DFT results

| Crystal | System | Functional | Remark | Result |
|---|---|---|---|---|
| adsorbed HfBr₄ on amorphous Al₂O₃ at an OH coverage of 7.2 groups per nm² | intact molecule, surface coverage 0.90 nm^-2 | r2SCAN+rVV10 | one small patch, and a learned potential made the glass; the surface is metastable, as it has a lower form; a bond of the surface opens | surface preparation energy (distortion to the adsorption geometry) 1.63 eV; adsorbate contribution to the deformation energy 2.69 eV; adsorbate-surface interaction energy relative to the deformed fragments -6.82 eV; Ec^nl contribution to E_ads -0.65 eV; change in vibrational zero-point energy (ZPE) due to adsorption 0.02 eV; largest harmonic wavenumber of the adsorbed species 292 1/cm |
| Zr(NMe2)4 adsorbed on Si0.5Ge0.5(100), with OH on each dimer's Si and H on its Ge, on alternate sides of the row | intact molecule, surface coverage 0.82 nm^-2 | r2SCAN+rVV10 | one random arrangement of the alloy; at best metastable, as a reacted form is lower in r2SCAN+rVV10 | surface preparation energy (distortion to the adsorption geometry) 2.18 eV; adsorbate contribution to the deformation energy 1.05 eV; adsorbate-surface interaction energy relative to the deformed fragments -4.46 eV; Ec^nl contribution to E_ads -0.78 eV |
| NH2 adsorbed on β-Si3N4(0001) with 6.0 F and 6.0 NH per nm² | coverage 0.67 per nm², intact | r2SCAN+rVV10 | - | surface preparation energy (distortion to the adsorption geometry) 0.04 eV; adsorbate contribution to the deformation energy 0.01 eV; adsorbate-surface interaction energy relative to the deformed fragments -0.42 eV; Ec^nl contribution to E_ads -0.11 eV; change in vibrational zero-point energy (ZPE) due to adsorption 0.06 eV; largest harmonic wavenumber of the adsorbed species 3466 1/cm |
| Ta(NMe2)5 adsorbed on amorphous HfO2 with 6.7 OH per nm² | intact molecule, surface coverage 0.84 nm^-2 | r2SCAN+rVV10 | one small patch, and a learned potential made the glass; a bond of the surface opens | surface preparation energy (distortion to the adsorption geometry) 1.22 eV; adsorbate contribution to the deformation energy 1.80 eV; adsorbate-surface interaction energy relative to the deformed fragments -4.73 eV; Ec^nl contribution to E_ads -0.82 eV |
| octafluorocyclobutane adsorbed on bare θ-TaN(0001), ending in Ta | coverage 1.12 per nm², intact | r2SCAN+rVV10 | the surface is metastable, as it has a lower form; at best metastable, as a reacted form is lower in r2SCAN+rVV10 | surface preparation energy (distortion to the adsorption geometry) 0.00 eV; adsorbate contribution to the deformation energy 0.01 eV; adsorbate-surface interaction energy relative to the deformed fragments -0.38 eV; Ec^nl contribution to E_ads -0.32 eV |
| (benzene)(1,3-cyclohexadiene)ruthenium adsorbed on Si(100)-(2×1), with one Cl on each dimer atom | coverage 0.85 per nm², intact | r2SCAN+rVV10 | the gap nearly closes, so it's sensitive to the cell and method | surface preparation energy (distortion to the adsorption geometry) 0.00 eV; adsorbate contribution to the deformation energy 0.01 eV; adsorbate-surface interaction energy relative to the deformed fragments -0.59 eV; Ec^nl contribution to E_ads -0.42 eV |
| SiCl4 adsorbed on GaAs(100)-(2×2), ending in As dimers with one H each | coverage 0.78 per nm², intact | r2SCAN+rVV10 | - | surface preparation energy (distortion to the adsorption geometry) 0.01 eV; adsorbate contribution to the deformation energy 0.00 eV; adsorbate-surface interaction energy relative to the deformed fragments -0.42 eV; Ec^nl contribution to E_ads -0.33 eV; change in vibrational zero-point energy (ZPE) due to adsorption 0.01 eV; largest harmonic wavenumber of the adsorbed species 614 1/cm |
| BuSH adsorbed on α-cristobalite SiO2(101) with 4.9 single silanols per nm² | intact molecule, surface coverage 0.61 nm^-2 | r2SCAN+rVV10 | - | surface preparation energy (distortion to the adsorption geometry) 0.16 eV; adsorbate contribution to the deformation energy 0.05 eV; adsorbate-surface interaction energy relative to the deformed fragments -0.93 eV; Ec^nl contribution to E_ads -0.34 eV |
| tricarbonyl(1,3-cyclohexadiene)ruthenium adsorbed on bare Ru(0001) | intact molecule, surface coverage 0.99 nm^-2 | r2SCAN+rVV10 | at best metastable, as a reacted form is lower in r2SCAN+rVV10 | surface preparation energy (distortion to the adsorption geometry) 0.69 eV; adsorbate contribution to the deformation energy 2.86 eV; adsorbate-surface interaction energy relative to the deformed fragments -7.79 eV; Ec^nl contribution to E_ads -1.09 eV |
| XeF₂ adsorbate on a substrate-free MoS₂ monolayer | intact molecule, surface coverage 0.72 nm^-2 | r2SCAN+rVV10 | - | surface preparation energy (distortion to the adsorption geometry) 0.00 eV; adsorbate contribution to the deformation energy 0.00 eV; adsorbate-surface interaction energy relative to the deformed fragments -0.27 eV; Ec^nl contribution to E_ads -0.19 eV; change in vibrational zero-point energy (ZPE) due to adsorption 0.01 eV; largest harmonic wavenumber of the adsorbed species 537 1/cm |
| Zr(NEtMe)4 adsorbed on bare NiSi(010), in the setting Pnma, whose b is the shortest axis | intact molecule, surface coverage 0.44 nm^-2 | r2SCAN+rVV10 | partly dissociated, with a bond stretched by over 18%; the thin slab distorts; the surface is metastable, as it has a lower form | surface preparation energy (distortion to the adsorption geometry) 0.29 eV; adsorbate contribution to the deformation energy 3.60 eV; adsorbate-surface interaction energy relative to the deformed fragments -7.48 eV; Ec^nl contribution to E_ads -1.34 eV |
| O₂ on NH-covered TiN(111) (θ = 1 ML NH, next-layer N sites) | intact molecule, surface coverage 1.08 nm^-2 | r2SCAN+rVV10 | an idealized termination; a bond of the surface opens | surface preparation energy (distortion to the adsorption geometry) 3.26 eV; adsorbate contribution to the deformation energy 1.54 eV; adsorbate-surface interaction energy relative to the deformed fragments -6.65 eV; Ec^nl contribution to E_ads 0.00 eV; change in vibrational zero-point energy (ZPE) due to adsorption 0.04 eV; largest harmonic wavenumber of the adsorbed species 933 1/cm |